First-principles data

Formula, Symmetry, System, Functional, Remark, Initial-state Be 1s binding-energy shift with respect to the Be_Ga defect with charge -1 [eV], Final-state screening term in ΔEB(Be 1s) relative to Be_Ga(q = -1) [eV]
beta-gallia, C2/m, "Be(Ga)–Cl(O) center, charge +2, on the O site with 3 Ga at 1.84 to 1.94 Å and the Ga site with 4 O at 1.84 to 1.87 Å, atom: Be with 3 O at 1.57 to 1.62 Å and 1 Cl at 2.31 Å, part of the defect", r2SCAN ΔSCF, "such values missed their lab check, which had only other elements; the ground state's spin is unsure; functionals differ on Be's initial-state shifts", 1.19, 0.07